DFT results

| formula | system | method | remark | mean bond distance between the indium atom and its first neighbours [Å] | off-site displacement of the indium atom [Å] | mean bond distance between the atom to be replaced and its first neighbours in the perfect host crystal [Å] |
|---|---|---|---|---|---|---|
| In-doped Si3Ge (P-4m2, 3.12% of Ge sites substituted, 3.8×10²⁰ cm⁻³) | ordered alloy, periodic neutral dopants on -42m-symmetry sites, pristine r2SCAN cell | DFT-r2SCAN | not checked against measurements | 2.516 | 0.00 | 2.396 |